Crystal; Symmetry; Case; Functional; Remark; net magnetization [Bohr magnetons per atom]
tetragonal YbFe2Ge2(100); I4/mmm; d_slab = 3.9 Å; r²SCAN; 4f moments left out; 0.8